DFT results

1. reaction Si3H8* → SiH3SiH2* + SiH3* on Si-terminated MnP-type RhSi(011) (axes b < a < c) precovered with 10.1 F per nm², periodic surface cell of 1.58 square nanometres: harmonic transition-state theory on RPBE//rev-vdW-DF2 (remark: the layer has a lower arrangement that the search missed; the surface itself rearranges; counts from the reactant's rearranged layer; the top may be too high, as its layer is in a higher form than the reactant's; may include a further rebuilding of the surface; only an estimate, as no saddle converged) decadic logarithm of the reactive sticking coefficient at 300 °C in the absence of blocking by the layer -23.4
2. the reaction (CH3)2NNH2* → N(CH3)2* + NH2* on Ir(111) precovered with 1.9 (Cp) per nm², 1.61 nm² cell: harmonic transition-state theory on RPBE//rev-vdW-DF2 (remark: the layer has a lower arrangement that the search missed; any barrier to entering the layer is left out; may be too fast, as any rise to the separated fragments isn't counted) decadic logarithm of the reactive sticking coefficient at 300 °C in the absence of blocking by the layer -9.8
3. cleavage of Si2H6* to 2 SiH3* on Ni/Si-terminated NiSi(111) at 8.6 CO nm⁻² precoverage, periodic surface cell of 1.16 square nanometres: harmonic transition-state theory on optB88-vdW//rev-vdW-DF2 (remark: the same calculation in rev-vdW-DF2 missed its lab check on clean surfaces' barriers; the saddle has no imaginary mode on a rigid slab; the surface itself rearranges; the layer rearranges into a higher form than its reference, and a lower one may exist; DFT didn't follow the whole path) decadic logarithm of the reactive sticking coefficient at 300 °C in the absence of blocking by the layer -21.0
4. Al(C5H5)Cl2* → AlCl2* + C5H5* over Al/Ru-terminated RuAl(110): harmonic transition-state theory on r2SCAN+rVV10//rev-vdW-DF2 (remark: the same calculation in rev-vdW-DF2 missed its lab check on barriers; the slab's lower magnetic state isn't used) log10 γ at 300 °C, γ = reaction probability per gas-surface collision 0.0
5. dissociation of adsorbed H2O into adsorbed OH and H on CH3-precovered Ru(0001) (6.9 CH3 per nm²), periodic surface cell of 1.02 square nanometres: harmonic transition-state theory on RPBE//rev-vdW-DF2 (remark: any barrier to entering the layer is left out) decadic logarithm of the reactive sticking coefficient at 300 °C in the absence of blocking by the layer -8.7
6. reaction Mo(CH2CHCH2)Cp(CO)2* → MoCp(CO)2* + CH2CHCH2* on Mo(321) precovered with 10.8 H per nm², periodic surface cell of 1.67 square nanometres: harmonic transition-state theory on rev-vdW-DF2 (remark: this method missed its lab check on clean surfaces' barriers; may be too fast, as any rise to the separated fragments isn't counted) decadic logarithm of the reactive sticking coefficient at 300 °C in the absence of blocking by the layer 0.0
7. reaction NiCp(NO)* → Ni(NO)* + (Cp)* on Ni-terminated δ-Ni2Si(100) (axes b < a < c) precovered with 3.8 Cl per nm², periodic surface cell of 1.05 square nanometres: harmonic transition-state theory on r2SCAN+rVV10//rev-vdW-DF2 (remark: the same calculation in rev-vdW-DF2 missed its lab check on clean surfaces' barriers; the barrier may be too high, as the path starts above the reactants' lowest state; the layer rearranges into a higher form than its reference, and a lower one may exist; may be too fast, as any rise to the separated fragments isn't counted) decadic logarithm of the reactive sticking coefficient at 300 °C in the absence of blocking by the layer 0.0
8. reaction SiH3N(CH3)2* → N(CH3)2* + SiH3* on Si-terminated NbSi2(10-12) precovered with 3.9 N(CH3)2 per nm², periodic surface cell of 1.53 square nanometres: harmonic transition-state theory on RPBE//rev-vdW-DF2 (remark: the layer rearranges into a higher form than its reference, and a lower one may exist; the barrier may be far too high, as the top wasn't joined to the reactant; a lower path, on which other bonds change too, may exist; no saddle, as the path falls straight to the products; may be too fast, as any rise to the separated fragments isn't counted) decadic logarithm of the reactive sticking coefficient at 300 °C in the absence of blocking by the layer -30.0
9. the reaction Al(CH3)2Cl* → Al(CH3)Cl* + CH3* on Al-terminated θ-CuAl2(001) precovered with 2.2 hfac per nm², 1.83 nm² cell, hfac: hexafluoroacetylacetonate: harmonic transition-state theory on r2SCAN+rVV10//rev-vdW-DF2 (remark: the same calculation in rev-vdW-DF2 missed its lab check on clean surfaces' barriers; the layer has a lower arrangement that the search missed; counts from the reactant's rearranged layer; the top may be too high, as its layer is in a higher form than the reactant's; the search may have missed a lower arrangement of the layer; may be too fast, as any rise to the separated fragments isn't counted) decadic logarithm of the reactive sticking coefficient at 300 °C in the absence of blocking by the layer -2.3
10. Cl loss from adsorbed AlCl3 to give AlCl2* and Cl* on the Al/Sc termination of Al3Sc(111) after preadsorption of 4.3 N(CH3)2/nm², periodic surface cell of 1.16 square nanometres: harmonic transition-state theory on rev-vdW-DF2 (remark: this method missed its lab check on clean surfaces' barriers; the saddle has no imaginary mode on a rigid slab; the surface itself rearranges; may be too fast, as any rise to the separated fragments isn't counted) decadic logarithm of the reactive sticking coefficient at 300 °C in the absence of blocking by the layer 0.0
11. the reaction Al(CH3)3* → Al(CH3)2* + CH3* on Al-terminated γ-TiAl(110) precovered with 8.8 CH3 per nm², 1.37 nm² cell: harmonic transition-state theory on RPBE//rev-vdW-DF2 (remark: the layer has a lower arrangement that the search missed; the saddle has no imaginary mode on a rigid slab; the surface itself rearranges; the layer rearranges into a higher form than its reference, and a lower one may exist; the search may have missed a lower arrangement of the layer; may include a further rebuilding of the surface; the layer is metastable; may be too fast, as any rise to the separated fragments isn't counted) decadic logarithm of the reactive sticking coefficient at 300 °C in the absence of blocking by the layer -44.1
12. reaction Ti(CH3)2Cp2* → Ti(CH2)(CH3)Cp2* + H* on Si-terminated C54-TiSi2(111) precovered with 17.6 Ti per nm², periodic surface cell of 1.82 square nanometres: harmonic transition-state theory on rev-vdW-DF2 (remark: this method missed its lab check on clean surfaces' barriers; the program warned about an electronic state; may be too fast, as any rise to the separated fragments isn't counted) log10 γ at 300 °C, γ = reaction probability per gas-surface collision 0.0
13. formation of iPr-amd* and BH2* from BH2N(C(CH3)(NCH(CH3)2))(CH(CH3)2)* on the (111) surface of copper, iPr-amd: N,N'-diisopropylacetamidinate: harmonic transition-state theory on r2SCAN+rVV10//rev-vdW-DF2 (remark: the same calculation in rev-vdW-DF2 missed its lab check on barriers) log10 γ at 300 °C, γ = reaction probability per gas-surface collision -2.0
14. AlI3* dissociation to AlI2* + I* on the Al/Ni termination of NiAl(110), Cp-precovered at 3.7 nm⁻², periodic surface cell of 1.64 square nanometres: harmonic transition-state theory on r2SCAN+rVV10//rev-vdW-DF2 (remark: the same calculation in rev-vdW-DF2 missed its lab check on clean surfaces' barriers; the barrier may be too high, as the path starts above the reactants' lowest state; the saddle has no imaginary mode on a rigid slab; any barrier to entering the layer is left out; may be too fast, as any rise to the separated fragments isn't counted) decadic logarithm of the reactive sticking coefficient at 300 °C in the absence of blocking by the layer -6.5
15. reaction Rh(C2H4)2(Cp)* → Rh(cyclo[CCHCHCHCH])(C2H4)2* + H* on Rh(100): harmonic transition-state theory on r2SCAN+rVV10//rev-vdW-DF2 (remark: the same calculation in rev-vdW-DF2 missed its lab check on barriers; the barrier may be far too high, as the path may not begin at the reactant's lowest pose) log10 γ at 300 °C, γ = reaction probability per gas-surface collision 0.0
16. the reaction MoO2Cl2* → MoOCl2* + O* on Si-terminated Mo3Si(110) precovered with 7.4 CH3 per nm², 1.35 nm² cell: harmonic transition-state theory on rev-vdW-DF2 (remark: this method missed its lab check on clean surfaces' barriers; the layer has a lower arrangement that the search missed; the barrier may be far too high, as the path may not begin at the reactant's lowest pose; the layer rearranges into a higher form than its reference, and a lower one may exist; the barrier may be far too high, as the top wasn't joined to the reactant; no saddle, as the path falls straight to the products; may be too fast, as any rise to the separated fragments isn't counted) decadic logarithm of the reactive sticking coefficient at 300 °C in the absence of blocking by the layer -2.0
17. reaction HF* → F* + H* on Al-terminated Al3Ti(110) precovered with 15.0 F per nm², periodic surface cell of 1.4 square nanometres: harmonic transition-state theory on RPBE//rev-vdW-DF2 (remark: the layer has a lower arrangement that the search missed; the barrier may be too high, as the path starts above the reactants' lowest state; the surface itself rearranges; counts from the reactant's rearranged layer; the top may be too high, as its layer is in a higher form than the reactant's; may include a further rebuilding of the surface; a lower path, on which other bonds change too, may exist; the saddle is mainly another motion than the bond's breaking) decadic logarithm of the reactive sticking coefficient at 300 °C in the absence of blocking by the layer -20.4
18. surface dissociation step SiH3Cl* + * → SiH2Cl* + H* on Si/Ti-terminated Ti5Si3(0001): harmonic transition-state theory on rev-vdW-DF2 (remark: this method missed its lab check on barriers; the saddle has no imaginary mode on a rigid slab; the program warned about an electronic state; the barrier may be too low, as DFT didn't follow the whole path; it probably has a faster way to split) log10 γ at 300 °C, γ = reaction probability per gas-surface collision 0.0
19. reaction HI* → H* + I* on Al/Ir-terminated IrAl(110) precovered with 4.9 I per nm², periodic surface cell of 1.02 square nanometres: harmonic transition-state theory on optB88-vdW//rev-vdW-DF2 (remark: the same calculation in rev-vdW-DF2 missed its lab check on clean surfaces' barriers; any barrier to entering the layer is left out) decadic logarithm of the reactive sticking coefficient at 300 °C in the absence of blocking by the layer 0.0
20. Ni(CH2CHCH2)2* dissociation into Ni(CH2CHCH2)(CH2CCH2)* and H* on Si-terminated NiSi2(111) with 15.6 preadsorbed Ni atoms per nm², periodic surface cell of 1.15 square nanometres: harmonic transition-state theory on r2SCAN+rVV10//rev-vdW-DF2 (remark: the same calculation in rev-vdW-DF2 missed its lab check on clean surfaces' barriers; may be too fast, as any rise to the separated fragments isn't counted) log10 γ at 300 °C, γ = reaction probability per gas-surface collision 0.0
21. decomposition of Al(CH3)2Cl* to Al(CH3)Cl* + CH3* on PF3-covered Al/Rh-terminated RhAl(110) at 3.0 PF3/nm², periodic surface cell of 1.01 square nanometres: harmonic transition-state theory on RPBE//rev-vdW-DF2 (remark: may be too fast, as any rise to the separated fragments isn't counted) decadic logarithm of the reactive sticking coefficient at 300 °C in the absence of blocking by the layer -9.3